## H3O⁺-assisted aqueous hydrolysis of the Zr-O bond in the Zr silicate cluster Zr(OSiH3)2(OH)-OSiH3, 3 further explicit waters, etchant at 1 mol/L, hydrolysis
PBE0-D3(BJ)/SMD//B3LYP-D4 results
remark: this method missed its lab check; the metal has fewer neighbors than in many solids, so may react far more easily than its film; the metal may hold too few waters; ωB97M-V's barriers on metals are below measured ones; forms with a further bridge, which can be much lower, were left out
Gibbs energy of activation at 25 °C taken as the largest increase from the reactants or any preceding minimum: 53.7 kJ mol⁻¹
log10 of the pseudo-first-order Eyring rate constant per bond in s⁻¹ at 25 °C and 1 mol/L etchant: 3.4

## In-Ga-Zn oxide (amorphous, 1:3:2 metal atomic ratio), O atom (bonded to 1 In, 1 Ga and 1 Zn; 2.47 Å from the defect) at interstitial H (charge -1; as H on metal; nearest metals In at 1.8 Å, In at 2.3 Å, Ga at 2.4 Å, Ga at 2.7 Å and Ga at 3.1 Å)
LAK on r²SCAN geometries results
remark: such values missed their lab check; a learned potential made the glass; usually not the lowest form at this charge; includes a lasting rearrangement of the glass; the sign means little, as η is near 1
¹⁷O QCC (C_Q): -4.77 MHz

## alpha-Al2O3 (space group R-3c), C on Al's site next to F on O's site, charge +3, spin 1/2, about C1 symmetry, nucleus: O with 3 Al at 1.88 to 2.00 Å, with the most spin
DD-PBE0 on HSE06 geometries results
Fermi contact hyperfine coupling a_iso of ¹⁷O: -59.6 MHz
electron–nuclear dipolar coupling constant T for ¹⁷O (A∥ = A_iso + 2T): -125 MHz
quadrupolar coupling constant χ of oxygen-17: -12.9 MHz
Voronoi spin population of the atom: 0.802 electrons

## 4H-SiC, B–C defect pair (BSi–CSi), 4H polytype, charge 0, spin 1/2, on the quasi-cubic site of Si and the quasi-cubic site of Si, about C1 symmetry, nucleus: C with 4 C at 1.57 to 1.67 Å, part of the defect, 1.57 Å from the atom with the most spin
PBEsol on HSE06 geometries results
A_iso(¹³C): -17.1 MHz
dipolar ¹³C hyperfine coupling constant T (A∥ = a_iso + 2T): 0.85 MHz
Voronoi spin population of the atom: 0.001 electrons